Simulation summary

| compound | case | theory | r_min(Ir–F), charge state q = 0 [angstrom] | displacement of Ir from the lattice site in charge state 0 [angstrom] | r_min(Ir–F), charge state q = -1 [angstrom] | displacement of Ir from the lattice site in charge state -1 [angstrom] | r_min(Ir–F), charge state q = -2 [angstrom] | displacement of Ir from the lattice site in charge state -2 [angstrom] |
|---|---|---|---|---|---|---|---|---|
| tetragonal MgF2 | Ir substitutional on Mg (Ir_Mg) | DD-RSH-CAM | 2.04 | 0.01 | 2.22 | 0.00 | 1.97 | 1.04 |